HSE06 on r2SCAN geometries gives a Ga atom (bonded to 5 O; 2.53 Å from the defect) at an O vacancy (charge 0; the missing O was bonded to 1 In and 2 Ga; nearest metals In at 1.4 Å, Ga at 1.5 Å, Ga at 2.5 Å, In at 3.4 Å and Ga at 3.6 Å) in amorphous In-Ga-O with In:Ga = 1:5 (remark: such values missed their lab check; a learned potential made the glass) a NQCC C_Q for Ga-71 of -25.0 MHz.

HSE06 predicts that the Ta<sub>Ga</sub> defect in GaAs (M<sub>tot</sub> = 1 μ_B at q = +1, M<sub>tot</sub> = 2 μ_B at q = 0) (remark: from an extrapolated curve; such barriers missed their lab check, and real ones can be far lower) has a classical h⁺ capture barrier (CCD curve crossing, q<sub>initial</sub> = 0) of 0.62 eV.

PBE0-D3(BJ)//ωB97X-D3(BJ) gives the gas-phase dissociation V(NtBu)I3 → V(NtBu)I2 + I (remark: not checked against measurements; the double hybrid and the other functionals disagree) a bond dissociation energy at 0 K of 2.17 eV.

harmonic transition-state theory on r2SCAN+rVV10//rev-vdW-DF2 gives the reaction (CH3)2NNH2* → N(CH3)2* + NH2* on Ru(0001) precovered with 1.3 cod per nm² (1.59 nm² cell, cod: 1,5-cyclooctadiene) (remark: the same calculation in rev-vdW-DF2 missed its lab check on clean surfaces' barriers; any barrier to entering the layer is left out; may be too fast, as any rise to the separated fragments isn't counted) a log10(reaction probability per collision from the gas) at 300 °C, site blocking by the layer ignored of 0.0.

TASK predicts that N substituting for O near the a-HfO<sub>2</sub>/a-SiO<sub>2</sub> interface (0.7 Å from interface 1 in a-HfO<sub>2</sub>, coordinated by 1 Hf and 1 Si) (remark: one site in one model; a metastable level in HSE06; the glass itself may hold the carrier; the same calculation in HSE06 missed its lab check) has a +1/0 CTL referenced to the VBM of amorphous HfO<sub>2</sub> of 0.90 eV and a 0/-1 CTL referenced to the VBM of amorphous HfO<sub>2</sub> of 0.89 eV.

LDA gives the 8-formula-unit perovskite BaZrO<sub>3</sub> cell containing 2 Gd in place of Ba and 1 vacant Ba site (minimum-energy configuration among those tried, full stress relaxation, space group 25, pseudocubic axes a ≤ b ≤ c) (remark: not checked against measurements) an a of 4.083 Å, a unit-cell edge length b of 4.086 Å, a lattice parameter c of 4.099 Å, a V/Z of 68.39 Å³ and a mean bridging-anion bond angle between neighbouring octahedra of 159.6 deg.

harmonic transition-state theory on optB88-vdW//rev-vdW-DF2 gives the elementary step HCHO* → CH<sub>2</sub>* + O* on N(CH<sub>3</sub>)<sub>2</sub>-covered Mo(110) with 4.5 preadsorbed N(CH<sub>3</sub>)<sub>2</sub> per nm² (supercell area of 1.12 nm²) (remark: the same calculation in rev-vdW-DF2 missed its lab check on clean surfaces' barriers; the layer rearranges into a higher form than its reference, and a lower one may exist) a log₁₀ of the forward rate constant k<sub>f</sub> (s⁻¹) at 200 °C of 5.7, a log₁₀ of the forward rate constant k<sub>f</sub> (s⁻¹) at 300 °C of 7.0, a log₁₀ of the forward rate constant k<sub>f</sub> (s⁻¹) at 400 °C of 7.9 and a log10 k<sub>b</sub> (s⁻¹ per site, unit coverages) at 300 °C of -7.7.

B3LYP-D4/C-PCM gives the third intermediate in the aqueous cleavage of the Si-O bond of SiF3-OSn(OH)3 (a cluster model of a silicate of Sn) by water (3 further explicit waters, in pure water, associative path; at this point: adduct) a Si–O distance to the leaving group of 1.795 Å.

DD-PBE0 on HSE06 geometries gives the Y<sub>Zr</sub>-H<sub>i</sub> complex in monoclinic ZrO<sub>2</sub> [P2<sub>1</sub>/c] (charge +1, spin 1/2, about C1 symmetry, nucleus: Zr with 7 O at 2.08 to 2.19 Å, 2.08 Å from the atom with the most spin) (remark: a lower, rearranged state exists; the isotropic part is numerically unsure by about 3 MHz; the isotropic part lacks core polarization) an isotropic component of the ⁹¹Zr hyperfine tensor of 11.4 MHz.

B3LYP-D4/C-PCM gives the third transition state in the aqueous cleavage of the Sn-O bond of Sn(CH3)2(OH)-OSn(OH)2CH3 (a cluster model of a tin-oxo resist) by HF2⁻ (3 further explicit waters, etchant at 1 mol/L, a path on which the metal first binds the new group; at this point: 2 H transfers) a Sn–O distance to the leaving group of 2.081 Å and an abs(ν<sub>imag</sub>) of 268 1/cm.

optB88-vdW//rev-vdW-DF2 predicts that Si<sub>3</sub>H<sub>8</sub>* on Mo<sub>3</sub>Si(110) (Si-terminated) with 5.9 I per nm² pre-adsorbed (supercell area of 1.35 nm²) (remark: the same calculation in rev-vdW-DF2 missed its lab check on clean surfaces; it may split as it lands) has an adsorption energy E<sub>ads</sub> (negative = bound) of -0.50 eV.

RPBE//r2SCAN+rVV10 gives the etch step F2(g) → 2 F (together on the site's own Ge), with the surface's Ge-Ge and Ge-Ge parted, and Ge-Ge formed (the first reaction of F2 near the Ge-H end group's bond of (*Ge)(*GeH)2GeH) on H-terminated Ge(110) (one H per surface Ge atom) (cell area 1.36 nm²) (remark: not checked against measurements) an E(product) − E(separated reactants) of -4.89 eV.

BEEF-vdW on rev-vdW-DF2 geometries gives an ordered monolayer of the carboxylic acid C7H5F9O2 (R-COOH → RCOO* + H*, R = 1H,1H,2H,2H-perfluorohexyl, H* on a surface anion) on clean rutile SnO<sub>2</sub>(110) slab (1.86 molecules/nm², 2 per cell) (remark: not checked against measurements; sensitive to the slab's thickness) an average reaction energy per adsorbate (uncoated surface and gas as reference, negative = favourable) of -2.79 eV.

rev-vdW-DF2 gives an ordered monolayer of the carboxylic acid C7H6O2 (R-COOH → RCOO* + ½ H2, R = phenyl) on bare WC(0001), ending in W (remark: this kind of calculation missed its lab check; at one density or more, a carboxylate has bent over, and binds through its carbon too; at one density or more, a ring has leant over, and binds through its carbons) a most favourable monolayer density in terms of energy per molecule (of 3.42, 3.9 and 4.55) of 3.90 molecules/nm².

HSE06 on r2SCAN geometries predicts that Mo interstitial in a-GeSe (+6 charge state, Fermi level at the middle of the gap, averaged over supercells using the most stable site in each) (remark: not checked against measurements; a learned potential made the glass; charge or spin leaves the guest in some cells; an electronic state is unsure) has a formation energy with μ_Mo set to the energy of an isolated Mo atom of -1.54 eV.

HSE06 on r2SCAN geometries predicts that a Ga atom (bonded to 5 O; 2.55 Å from the defect) at interstitial H (charge -1; as a hydroxyl; nearest metals Ga at 2.6 Å, Ga at 2.6 Å, Ga at 2.8 Å, Ga at 3.4 Å and Zn at 3.4 Å) in amorphous In-Ga-Zn-O (In:Ga:Zn = 2:3:1) (remark: such values missed their lab check; a learned potential made the glass; it may ionize in a larger cell; metals trap two of the electrons, and in HSE06 such forms are almost never as stable as charge +1) has a NQCC C_Q for Ga-71 of 8.3 MHz.

rev-vdW-DF2 gives the F penetration TS at CoSi(100) (Co/Si-terminated) (most weakly held atom of an adsorbed F layer, 5.1 atoms per nm² (4 per cell), remainder left on the surface, between the shallow (≤ 2.15 Å) and deeper (2.15–4.3 Å) minima, both lowest-energy sites) (remark: the saddle leads to a state with a displaced host atom) a maximum displacement d<sub>max</sub> of any host atom in response to all F in the supercell of 1.16 Å and an energy needed to deform the host lattice to accommodate all F atoms in the cell of 3.20 eV.

HSE06 ΔSCF on r2SCAN geometries gives a Zn atom (neighbours O at 1.94, 2.00 and 2.02 Å; H at 1.61 Å; nearest metal In at 2.85 Å; 1.61 Å from the defect) at an O vacancy with one H 4.0 Å away (charge -1; as H on metal; the missing O was bonded to 4 Zn; the metals nearest to the vacant site are In at 1.9 Å, Zn at 2.0 Å, Zn at 2.0 Å, Zn at 2.0 Å and In at 3.2 Å) in amorphous In-Zn-O with In:Zn = 1:5 (remark: not checked against measurements; a learned potential made the glass; it may ionize in a larger cell; metals trap two of the electrons, and in HSE06 such forms are almost never as stable as charge +1; without the cell's charged background, about 0.2 eV higher per unit of positive charge) a Zn 2p chemical shift in binding energy, referenced to the average of all Zn sites in the defect-free film of -0.09 eV.

r2SCAN+rVV10 gives the reaction Si-O + H2 → Si-H + H-O of one molecule with one Si-O bond in SiOₓ glass (x = 1.75, simulated as Si<sub>40</sub>O<sub>70</sub>) (at one 1.65 Å bond picked for a low transition state, with the attacked Si bonded to 2 O and 2 Si, and the leaving O to 2 Si at an angle of 146° to the bond, with the molecule beside it, before it reacts) (remark: the glass is a bond-switching model) an attacked-Si Bader charge of 1.90 e, a Bader charge of the leaving oxygen of -1.63 e, a Bader effective charge of the attacking H atom from the molecule of -0.01 e and a partial charge (Bader) on the transferred H of 0.01 e.

r2SCAN+rVV10 predicts that the band of the Si-O stretch of OH bonded to Si (mixed with the bend of OH bonded to Si; motion of the slab's own bonds; the lower in wavenumber of 2 such; one mode per cell) at the reacting site before the step O-HfCl3* + Me2NNH2 → O-HfCl2(NHNMe2)* + HCl (earlier: HfCl4 binds at O-H and loses Cl as HCl) on α-cristobalite SiO<sub>2</sub>(101) surface with 4.9 single silanol groups per nm² (1.6 nm² surface cell) (remark: such values missed their lab check in r2SCAN+rVV10) has a harmonic frequency of 890 1/cm.

HSE06 predicts that a missing As atom near the interface of Al<sub>2</sub>O<sub>3</sub> on In<sub>0.5</sub>Ga<sub>0.5</sub>As(001) terminated by cations (4.9 Å from interface 1 into the In<sub>0.5</sub>Ga<sub>0.5</sub>As, whose upper (001) face is cation-terminated and abuts Al<sub>2</sub>O<sub>3</sub>) (remark: one site in one model; one charge is only metastable; includes a wider rearrangement of the stack; this method missed its lab check) has an E<sub>t</sub> − E<sub>v</sub> (+3/+1), In<sub>0.5</sub>Ga<sub>0.5</sub>As of -0.27 eV, an E<sub>t</sub> − E<sub>v</sub> (+2/+1), In<sub>0.5</sub>Ga<sub>0.5</sub>As of -0.56 eV, an E<sub>t</sub> − E<sub>v</sub> (+1/0), In<sub>0.5</sub>Ga<sub>0.5</sub>As of 0.84 eV, an E<sub>t</sub> − E<sub>v</sub> (+1/-1), In<sub>0.5</sub>Ga<sub>0.5</sub>As of 0.77 eV, an E<sub>t</sub> − E<sub>v</sub> (0/-1), In<sub>0.5</sub>Ga<sub>0.5</sub>As of 0.70 eV and an E<sub>t</sub> − E<sub>v</sub> (-1/-2), In<sub>0.5</sub>Ga<sub>0.5</sub>As of 1.17 eV.

r2SCAN with HSE06 band edges + a polaron self-interaction correction gives the Gd<sub>Al</sub> defect in ordered Ga<sub>0.125</sub>Al<sub>0.875</sub>N [Cm] (ordered alloy, Wyckoff position 2a, coordinated by 4 N at an average distance of 1.90 Å) (remark: such peaks were too low in GaN) an E<sub>em</sub> (radiative e⁻ capture, initial charge +1) of 4.09 eV.

r2SCAN on rescaled PBEsol geometries predicts that a free-standing 2.2 nm thick (111) film of Ni [Fm-3m] (11-atomic-layer-thick film) has a N(E<sub>F</sub>) of 1.12 states/(eV atom).

PBEsol ΔSCF on r2SCAN+rVV10 geometries predicts that an O atom (in a molecule with no bond to the surface; bonded to C; accepting 2 H bonds from O) of intact adsorbed butanal on hydroxylated α-Al<sub>2</sub>O<sub>3</sub>(0001) termination with 15.3 μ-OH/nm² (adsorbed at an areal density of 0.73/nm²) (remark: not checked against measurements; less sure, as electrons probably drifted into a level that the hole pulls down) has a core-level O 1s binding-energy shift (relative to O bonded to C in gaseous butanal) of -1.59 eV.

LDA on r2SCAN+rVV10 geometries gives a ferroelectric o-phase (Pca21) Hf<sub>0.5</sub>Zr<sub>0.5</sub>O<sub>2</sub> (001) layer between two grounded Ti-terminated TiN (111) contacts (8-cation-plane film, ordered alloy, TiN (rock salt) strained in-plane to the film, abrupt interfaces, single domain, P referenced to cubic fluorite, Ta replacing the metal in the electrode's interfacial plane at the top interface, P pointing toward the top interface) (remark: not checked against measurements) an out-of-plane electric field E<sub>film</sub> (negative if opposed to the polarization P) of 1.9 MV/cm.

HSE06 + one-dimensional multiphonon theory gives Sc on Hf's site next to a vacancy of O in HfZrO4 [Pc] (on the O site with 2 Hf + 1 Zr neighbours at a mean 2.11 Å, net spin 1 μB at charge +2 and 0 μB at charge +1) (remark: the host also self-traps holes; such values missed their lab check badly, and real capture can be far faster) a direct multiphonon-emission cross section for valence-band hole capture at 300 K, q = +1 of 6.4e-18 cm², a direct multiphonon-emission cross section for valence-band hole capture at 150 K, q = +1 of 3.6e-19 cm², a direct multiphonon-emission cross section for valence-band hole capture at 450 K, q = +1 of 2.7e-17 cm², a direct multiphonon rate coefficient for hole capture at T = 300 K into the defect with initial charge q = +1 of 4.7e-11 cm³/s and an E<sub>a</sub>(σ<sub>p</sub>) near 300 K, q = +1 before capture of 0.10 eV.

LAK on r2SCAN geometries gives an In atom (bonded to 5 O and 1 H; to 6 O without the defect; 2.08 Å from the defect) at an O vacancy holding one H (charge +1; as H on metal; the missing O was bonded to 2 In and 2 Zn; nearest metals Zn at 1.9 Å, In at 2.1 Å, Zn at 2.6 Å, In at 3.0 Å and In at 3.6 Å) in amorphous In-Zn-O with In:Zn = 1:1 (remark: such values missed their lab check, which had only other elements; a learned potential made the glass) a ¹¹⁵In nuclear quadrupole coupling constant (C_Q) of 194 MHz.

RPBE//rev-vdW-DF2 predicts that the reaction CH<sub>3</sub>C(O)<sub>2</sub>CHC(CH<sub>3</sub>)O* + O* → CH<sub>3</sub>C(O)<sub>2</sub>CHC(CH<sub>2</sub>)O* + OH* on the Ir(100) surface (remark: not checked against measurements) has a reaction energy at infinite separation of the adsorbed species of -0.67 eV.

binary-encounter-Bethe (BEB) theory on G0W0 levels//ωB97X-D3(BJ) predicts that gaseous MoMeCl2 (name: dichloro(methyl)molybdenum) (remark: not checked against measurements) has an electron-impact total ionization cross section (TICS) at 10 eV of 0.187 Å², an electron-impact total ionization cross section (TICS) at 12 eV of 0.708 Å², an electron-impact total ionization cross section (TICS) at 15 eV of 2.89 Å², an electron-impact total ionization cross section (TICS) at 20 eV of 6.78 Å², an electron-impact total ionization cross section (TICS) at 30 eV of 11.6 Å² and an electron-impact total ionization cross section (TICS) at 50 eV of 15.2 Å².

ωB97M-V/SMD//B3LYP-D4 with no outer waters gives the aqueous conversion of [GeCl2(H2O)] (trigonal pyramidal, singlet) to [GeCl2(H2O)2] (seesaw, singlet) (water gained or lost referenced to the liquid) (remark: not checked against measurements) a standard Gibbs free energy change at 25 °C of 13.8 kJ/mol.

PBEsol on rescaled r2SCAN geometries gives cleavage through a sheet of O on N sites in the (10-10) plane of TaN [P-6m2] (WC-type structure, 2.95 O per nm² or 1 per 4 primitive surface cells, neutral cell, cleaved between planes 1.70 Å apart, N-terminated on one side and Ta-terminated on the other) (remark: not checked against measurements; may be of another magnetic state) a W<sub>sep</sub>(with O) − W<sub>sep</sub>(pure) per O atom for rigid cleavage of -2.82 eV, a maximum traction under rigid separation (estimated at the r2SCAN peak-traction opening) of 57.2 GPa and a relative change in cohesive strength vs. the pure crystal (estimated at the r2SCAN peak-stress separation) of -9.1 %.

r2SCAN + T-matrix gives the P<sub>Ga</sub> defect in alpha-Ga<sub>2</sub>O<sub>3</sub> [R-3c] (uncharged) (remark: not checked against measurements) a minimum resonant phonon-scattering frequency, sharp or broad, from the phase shifts δ(ω) of 4.1 THz.